We ran r2SCAN meta-GGA on ruthenium diffusion via vacancies in AlMo3 (Pm-3n) (on the Mo sublattice, in a pair with one Mo vacancy) and found that its Bader atomic charge of ruthenium in the transition-state configuration is -1.33 e, its local magnetic moment on Ru in the transition state is 0 Bohr magnetons, its relaxation volume at the saddle point is -2.3 Å³, its shortest Ru–Mo separation in the transition-state geometry is 2.43 Å and its shortest Ru–Al separation in the transition-state geometry is 2.65 Å.